Computed values

Compound, Symmetry, Method, Remark, ΔE_f [eV/atom]
AlCoTa, "Cmmm, no. 65", PBEsol, -, -0.19
thortveitite-type Cd2As2O7, C2/m, PBE, -, -1.22
AlGaP2, F-43m, PET-OMAD-S (machine-learned potential), -, -0.48
tetragonal Ru₂Si₃, "P4̄c2, no. 116", r2SCAN+rVV10, doubtful: it includes the strain energy of another functional's geometry, -0.59
Lu₄O₃P₂, "P6̄m2, no. 187", PBE, -, -2.40
Hf₂S₈VZr, "P3̄m1, no. 164", PBE+D3(BJ), -, -1.46
TiPtSSe3, P3m1, PBEsol+D3(BJ)-ATM, -, -0.81
NbO₄Y, "Cmmm, no. 65", LDA, doubtful: it includes the strain energy of another functional's geometry, -3.39
ordered Ga₀.₅Al₀.₅As, "P3m1, no. 156", PBEsol, -, -0.37
YSc2Al2N5, R3m, r2SCAN, -, -1.69
CSTa₂, "R3̄m, no. 166", PET-OMAD-S (machine-learned potential), -, -0.75
O₂SSnTi, "Pmm2, no. 25", PBEsol, doubtful: it includes the strain energy of another functional's geometry, -1.77